Computed values

3R-silver indium oxide, uniaxial [11-20] strain of -3% | PET-OMat-S+D3(BJ) (machine-learned potential) | energy relative to the unstrained cell: 5.577 meV/atom | uniaxial stress, positive in tension: -4.032 GPa
magnesium nitride (space group P6_3/mmc, No. 194), +1% isotropic strain within the (0001) plane | r2SCAN | energy relative to the unstrained cell: 2.156 meV/atom | mean in-plane stress, positive in tension: 2.860 GPa
strontium copper oxide SrCu3O4 (space group Cmmm, No. 65), -1.5% [010] uniaxial strain, lateral dimensions fixed | MACE-MPA-0 (machine-learned potential) | energy relative to the unstrained cell: 2.646 meV/atom | uniaxial stress, positive in tension: -4.143 GPa
PtNiCuAl3 intermetallic (space group P3m1, No. 156), uniaxial [1-100] strain of +2.4% | vdW-DF-C09 (remark: doubtful) | energy relative to the unstrained cell: 2.943 meV/atom
Ag2B2SeTe3 (space group C2, No. 5), +3% isotropic strain within the (001) plane | PBEsol | energy relative to the unstrained cell: 9.728 meV/atom | mean in-plane stress, positive in tension: 2.101 GPa
cadmium sulfide (space group P4_2/mnm, No. 136), uniaxial [110] strain of -3.6% | r2SCAN | energy relative to the unstrained cell: 4.313 meV/atom | uniaxial stress, positive in tension: -1.387 GPa
Al5As3Sb2 (space group Imm2, No. 44), +3% biaxial (001) strain at constant perpendicular cell length | PET-MAD-S 1.6 (machine-learned potential) | energy relative to the unstrained cell: 18.18 meV/atom | mean in-plane stress, positive in tension: 3.610 GPa
magnesium zinc oxide MgZnO2 (space group R3m, No. 160), -1.5% isotropic strain within the (0001) plane | r2SCAN | energy relative to the unstrained cell: 4.749 meV/atom | mean in-plane stress, positive in tension: -4.171 GPa
zircon-type hafnium silicate, +2% isotropic strain within the (001) plane | MACE-MPA-0+D3(BJ) (machine-learned potential) | energy relative to the unstrained cell: 10.37 meV/atom | mean in-plane stress, positive in tension: 7.184 GPa
potassium thallium tantalum selenide K2TlTaSe4 (space group I-42m, No. 121), -2.4% isotropic strain within the (001) plane | r2SCAN | energy relative to the unstrained cell: 5.215 meV/atom | mean in-plane stress, positive in tension: -1.139 GPa
Ca2N2S (space group C2/c, No. 15), uniaxial [010] strain of +1.6% | HSE06 | energy relative to the unstrained cell: 0.587 meV/atom | uniaxial stress, positive in tension: 0.645 GPa
Sn2Ge3S2Se3 (space group R3m, No. 160), uniaxial [0001] strain of -0.75% | r2SCAN | energy relative to the unstrained cell: 0.066 meV/atom | uniaxial stress, positive in tension: -0.098 GPa
Sc4Co intermetallic (space group I4/m, No. 87), -0.5% isotropic strain within the (100) plane | MACE-MPA-0 (machine-learned potential) | energy relative to the unstrained cell: 0.202 meV/atom | mean in-plane stress, positive in tension: -0.312 GPa
rhombohedral graphite (C) (space group R-3m), -1% uniaxial strain along [11-20] | SCAN+rVV10 | energy relative to the unstrained cell: 3.187 meV/atom | uniaxial stress, positive in tension: -11.16 GPa
zinc telluride, [001]–[110] shear strain: +1.5% | PET-OMat-S+D3(BJ) (machine-learned potential) | energy relative to the unstrained cell: 0.539 meV/atom | shear stress: 0.404 GPa
PbSnMg2S2Se2 (space group Cm, No. 8), +2% [001] uniaxial strain, lateral dimensions fixed | r2SCAN | energy relative to the unstrained cell: 2.117 meV/atom | uniaxial stress, positive in tension: 1.442 GPa
fluorite-type strontium chloride (space group Fm-3m, No. 225), +2.4% biaxial (111) strain at constant perpendicular cell length | PET-OMat-S+D3(BJ) (machine-learned potential) | energy relative to the unstrained cell: 7.766 meV/atom | mean in-plane stress, positive in tension: 1.699 GPa
Cd2STe (space group P-4m2), +3.6% uniaxial strain along [100], other dimensions held | PBEsol | energy relative to the unstrained cell: 8.271 meV/atom | uniaxial stress, positive in tension: 2.595 GPa
ZnMg4S3Se2 (space group R3m, No. 160), +1% biaxial (0001) strain at constant perpendicular cell length | PBEsol | energy relative to the unstrained cell: 1.876 meV/atom | mean in-plane stress, positive in tension: 1.269 GPa
Ba2ScBiO6 (space group R-3), +2% biaxial strain in the (0001) plane, other dimensions held | SevenNet-0 (machine-learned potential) | energy relative to the unstrained cell: 9.879 meV/atom | mean in-plane stress, positive in tension: 4.968 GPa
magnesium mercury sulfide MgHgS2 (space group P3m1, No. 156), +2.25% [1-100] uniaxial strain, lateral dimensions fixed | PBEsol | energy relative to the unstrained cell: 3.099 meV/atom | uniaxial stress, positive in tension: 1.833 GPa
cesium silver chloride Cs2AgCl7 (space group I4/mmm, No. 139), uniaxial [001] strain of +1.6% | MACE-MPA-0 (machine-learned potential) | energy relative to the unstrained cell: 1.072 meV/atom | uniaxial stress, positive in tension: 0.608 GPa
InAlS3 (space group R3m), +2.25% biaxial strain in the (0001) plane | rev-vdW-DF2 | energy relative to the unstrained cell: 8.403 meV/atom | mean in-plane stress, positive in tension: 2.678 GPa
MoNa3O3F3 (space group R3, No. 146), -3% isotropic strain within the (0001) plane | PET-OMat-S (machine-learned potential) | energy relative to the unstrained cell: 7.020 meV/atom | mean in-plane stress, positive in tension: -2.819 GPa
half-Heusler RhScTe, +2.25% biaxial (001) strain at constant perpendicular cell length | PET-MAD-S 1.6+D3(BJ) (machine-learned potential) | energy relative to the unstrained cell: 16.46 meV/atom | mean in-plane stress, positive in tension: 5.473 GPa
scheelite-type barium tungstate, +3% biaxial (001) strain at constant perpendicular cell length | r2SCAN | energy relative to the unstrained cell: 13.15 meV/atom | mean in-plane stress, positive in tension: 3.816 GPa
Sr6ZrO8 (space group Fm-3m), +4.5% uniaxial strain along [111], other dimensions held | r2SCAN | energy relative to the unstrained cell: 17.84 meV/atom | uniaxial stress, positive in tension: 7.136 GPa
SnCs2Cl2I2 (space group I4/mmm, No. 139), +1.6% biaxial (100) strain at constant perpendicular cell length | r2SCAN | energy relative to the unstrained cell: 2.322 meV/atom | mean in-plane stress, positive in tension: 0.514 GPa
AlIn5P4As2 (space group P3m1, No. 156), +2.4% biaxial (0001) strain at constant perpendicular cell length | r2SCAN | energy relative to the unstrained cell: 14.35 meV/atom | mean in-plane stress, positive in tension: 3.531 GPa
Mg2PN3 (space group Cmc2_1, No. 36), uniaxial [001] strain of -1% | PBEsol | energy relative to the unstrained cell: 0.484 meV/atom | uniaxial stress, positive in tension: -1.443 GPa
Pb4S2SeTe (space group P4mm, No. 99), uniaxial [100] strain of +3% | PBEsol | energy relative to the unstrained cell: 4.276 meV/atom | uniaxial stress, positive in tension: 1.437 GPa
Hg2Zn4TeSSe4 (space group C2), +2.4% shear strain between [100] and [010] | PET-MAD-S 1.6 (machine-learned potential) | energy relative to the unstrained cell: 1.416 meV/atom | shear stress: 0.747 GPa